Calculated properties

TiO2:Be,H (rutile, 1 Be_Ti + 2 H_i in 8 f.u.), most stable configuration found, fully relaxed cell, P1 symmetry, parent rutile axes a ≤ b, monodomain response at 0 K and fixed strain | DFT-LDA (remark: the same calculation in r2SCAN+rVV10 missed its lab check; the rutile cell is partly reconstructed; the cell is polar, so this may be a frozen ferroelectric's response; undoped rutile TiO2 comes out much too soft) | smallest eigenvalue of the static dielectric tensor 43.9 | intermediate principal static dielectric constant 51.5 | highest principal value of the static permittivity tensor 72.5
rutile tin(IV) oxide (P4_2/mnm), N–vacancy complex (NO–VO), lowest-energy configuration for each charge state | r2SCAN meta-GGA (remark: not checked against measurements) | charge-state +2 relaxation volume, Fermi level pinned to the valence band edge 3.7 Å³ | relaxation volume in charge state +2 with the Fermi level at the conduction band minimum 20.9 Å³
the gas-phase dissociative ionization e⁻ + CF3SO3H → CF2SO2OH⁺ + F + 2 e⁻, parent molecule: trifluoromethanesulfonic acid | ωB97M-V//ωB97X-D3(BJ) (remark: not checked against measurements) | reaction threshold energy from thermochemistry at 0 K 14.16 eV
wet-etch step in which HF in water breaks the In-P bond of the InP cluster model In(OH)2(H2O)-PH2, no further explicit waters, etchant at 1 mol/L, an alternative to the lowest path found, a path on which the metal first binds the new group | DLPNO-CCSD(T)/CBS//B3LYP-D4 plus ωB97M-V/SMD solvation (remark: this method missed its lab check; the metal has fewer neighbors than in many solids, so may react far more easily than its film; the metal may hold too few waters; ωB97M-V's barriers on metals are below measured ones) | Gibbs free energy of activation ΔG‡ at 25 °C for the greatest climb from the reactants or any previously reached minimum 106.8 kJ/mol
amorphous multicomponent oxide with In, Ga and Zn cations in a mole ratio of 5:1:6, Ga atom (neighbours O at 1.80, 1.82 and 1.86 Å; nearest metal Zn at 3.03 Å; 1.72 Å from the defect) with the most spin in its sphere at an O vacancy (charge +1; the missing O was bonded to 1 In, 1 Ga and 2 Zn; nearest metals Ga at 1.7 Å, Zn at 1.8 Å, Zn at 2.0 Å, In at 2.6 Å and Zn at 3.3 Å) | HSE06 on r2SCAN geometries (remark: a learned potential made the glass; this form is never the stable one in HSE06) | local s spin magnetization inside the PAW sphere 0.033 electrons | p component of the local spin magnetization in the PAW sphere 0.066 electrons | d-orbital spin population in the atom's PAW sphere 0.015 electrons
SiCl4 adsorbed on Si-terminated MnP-type RhSi(011) (axes b < a < c) | r2SCAN+rVV10//rev-vdW-DF2 (remark: the same calculation in rev-vdW-DF2 missed its lab check) | ΔE_ads (negative for stable adsorption) -0.51 eV | formation energy relative to HCl(g), SiH4(g) and H2(g) -3.83 eV
a-InGaO (In:Ga = 1:5), O atom (bonded to 3 Ga at 1.87 to 1.92 Å), defect-free, melt-quenched sample 2 | HSE06 on r2SCAN geometries (remark: such values missed their lab check; a learned potential made the glass) | ¹⁷O quadrupole coupling C_Q (eQV_zz/h) 7.16 MHz
sinoite (disilicon dinitride oxide), P-for-Si substitution (PSi), defect charge 0, electron spin 1/2, point symmetry ~C1 | PBEsol on HSE06 geometries (remark: this charge is never the stable one) | total spin population on the N atoms 0.31 electrons | total spin population on the O atoms 0.19 electrons | total spin population on the P atoms 0.43 electrons | total spin population on the Si atoms 0.07 electrons
amorphous InGaZnO4, O atom (bonded to 1 In, 1 Ga and 1 Zn; 3.54 Å from the defect) at an O vacancy (charge 0; the missing O was bonded to 2 In and 1 Ga; nearest metals In at 1.9 Å, In at 1.9 Å, Ga at 3.0 Å, In at 3.1 Å and Ga at 3.5 Å) | HSE06 on r2SCAN geometries (remark: such values missed their lab check; a learned potential made the glass) | ¹⁷O quadrupole coupling C_Q (eQV_zz/h) 5.35 MHz
substrate-free film of 4 cation layers cut parallel to (0001) from a wurtzite-type AlN crystal (P63mc), bare, faces named by its polarization as cut | r2SCAN+rVV10 (remark: not checked against measurements; the film left that phase as it relaxed, and what it became depends on the search) | mean cation–N bond length for 3-coordinate N on the negatively polarized surface 1.79 Å | average partial charge (Bader) of N with cation coordination number 3 at the negative polar surface -2.40 e
cubic elemental rhodium (Fm-3m), unsupported (110) film with a thickness of 1.35 nm, made, number of atomic layers N = 10 | PBEsol on rescaled r2SCAN geometries (remark: functionals differ widely on its moments) | max. site magnetic moment 0.00 μ_B
gas-phase reaction CH3CH2SH + SiH(OSiH3)3 → H2 + Si(OSiH3)3(SCH2CH3), second reactant: a molecular model of a hydride; surface modeled: silica | ωB97M-V//ωB97X-D3(BJ) (remark: not checked against measurements) | Δ‡H at 298 K (singlet PES, referenced to separated reactants) 186.7 kJ/mol
trimethylsiloxy-functionalized α-cristobalite SiO2(101) (2.4 OSiMe3 and 2.4 OH per nm²) with adsorbed SiF4, coverage 0.61 per nm², reacted: split into SiCH3F3 (with CH3 from the surface, unbound) and F (on Si), 1 Si-F bond opened | rev-vdW-DF2//r2SCAN+rVV10 (remark: not checked against measurements; one of several forms of this termination; other products may be lower) | reactive adsorption energy relative to the gas-phase molecule (negative = exothermic) -0.93 eV
wurtzite-type Ga0.75Sc0.25N with indium substituted on 8.33% of the cation sites, zero stress, one Ga32Sc12In4N48 SQS supercell, coherent switching path through the planar layered-hexagonal structure | r2SCAN+rVV10 (remark: not checked against measurements) | polarisation switching barrier 259.6 meV per formula unit | energy of the switched state relative to the initial state, with the dopant sites unchanged 6.2 meV per formula unit | spontaneous polarization P_s (half the switched charge along c) 119.5 μC/cm²
tetragonal barium metatitanate, Co-for-Ti substitution (CoTi) | r2SCAN meta-GGA (remark: the perfect host is probably unstable at 0 K; this charge state isn't settled) | Bader charge of the Co atom in charge state +1 1.73 e | Bader charge of the Co atom in charge state 0 1.77 e
gas-phase reaction InMe2(OiPr) + HF → InMeF(OiPr) + CH4 | transition-state theory on PBE0-D3(BJ) (remark: not checked against measurements; the barrier from the reactants' complex may be much higher) | log10(k′/s⁻¹), with k′ the pseudo-first-order rate constant at 100 Pa co-reactant and 200 °C 0.4 | log10(k′/s⁻¹), with k′ the pseudo-first-order rate constant at 100 Pa co-reactant and 300 °C 0.8 | log10(k′/s⁻¹), with k′ the pseudo-first-order rate constant at 100 Pa co-reactant and 400 °C 1.0
gaseous Fe(CO)3(SMe2)⁺, doublet, cation of: tricarbonyl(dimethyl sulfide)iron | ωB97M-V//ωB97X-D3(BJ) (remark: a ground state's spin is unsure) | E_elec(S = 3/2) − E_elec(S = 1/2) -0.11 eV
amorphous HfO2 with 6.7 OH per nm², reaction C3H9OSi* + H2O → C3H10OSi + OH* at a full inhibitor layer of (dimethylamino)trimethylsilane (bound by SiMe3(NMe2) + H* → SiC3H9* + C2H7N; 2.5 per nm²), 1.19 nm² cell, gas at 10 Pa | transition-state theory on r2SCAN+rVV10 (remark: this method missed its lab check on layers' densities and losses; one patch of a glass that a learned potential made) | Arrhenius activation energy of the reaction from the adsorbed state at 250 °C 0.97 eV | log₁₀ of the Arrhenius prefactor for the surface reaction starting from the adsorbed state, in s⁻¹, at 250 °C 12.4 | log10 of the surface reaction rate constant relative to the adsorbed state, k in s⁻¹, T = 250 °C 3.1 | log10 of the back-reaction rate constant in s⁻¹ at 250 °C 9.4 | −k_B d ln k_des/d(1/T) of the gaseous product at 250 °C 0.56 eV | log10 A (s⁻¹) for desorption of the gaseous product at 250 °C 17.2
orthorhombic nickel monosilicide (Pnma), vacancy-assisted Li migration, Si sublattice, paired with V_Si, lattice parameters b < a < c | r2SCAN meta-GGA | Bader charge on Li at the saddle point 0.84 e | Li magnetic moment at the saddle point 0.0 μ_B | defect relaxation volume in the saddle-point configuration -5.5 Å³ | nearest lithium-nickel distance at the transition state 2.35 Å | nearest lithium-silicon distance at the transition state 2.64 Å
atomic N overlayer on the Co-Si co-terminated (100) face of CoSi, slab cell with a surface area of 1.17 nm² | RPBE//rev-vdW-DF2 (remark: not checked against measurements) | ΔE_f per adsorbate at 0.9 nm^-2 vs. N2(g), mean 0.37 eV | ΔE_f per adsorbate at 3.4 nm^-2 vs. N2(g), mean 0.48 eV
AlAs (F-43m), O on As's site at the intrinsic stacking fault on (111), charge +1 | HSE06 on r2SCAN geometries (remark: not checked against measurements) | dopant segregation energy at the site closest to the fault plane, taken from the side of the polar fault with the lower dopant energy, negative values meaning segregation is favored -0.019 eV | minimum segregation energy over sites near the planar fault, for the side of the polar fault on which the defect has the lower energy, negative if bound to the fault -0.050 eV
the reaction N2H4* + Cl* → NH2NH* + HCl* on Ir(111) | harmonic transition-state theory on optB88-vdW//rev-vdW-DF2 (remark: the same calculation in rev-vdW-DF2 missed its lab check on barriers; a lower minimum lies just before the saddle) | log10 of the forward rate constant in s⁻¹ at 200 °C, per site at unit coverages 4.2 | log10 of the forward rate constant in s⁻¹ at 300 °C, per site at unit coverages 6.0 | log10 of the forward rate constant in s⁻¹ at 400 °C, per site at unit coverages 7.2
splitting of a free LaH3 molecule into neutral LaH2 and H fragments | ωB97M-V//ωB97X-D3(BJ) (remark: not checked against measurements) | bond cleavage energy at 0 K 3.00 eV
diamond cubic elemental silicon, B–Mn complex (B_Si–Mn_i), charge +1, spin 5/2, about C3v symmetry, nucleus: Mn with 1 B at 2.21 Å and 9 Si at 2.48 to 2.82 Å, part of the defect and with the most spin | HSE06 hybrid DFT | Voronoi atomic spin population ρ 4.124 electrons | integrated s spin density inside the atomic PAW sphere 0.027 electrons | integrated p spin density inside the atomic PAW sphere 0.032 electrons | d-orbital spin population in the atom's PAW sphere 3.956 electrons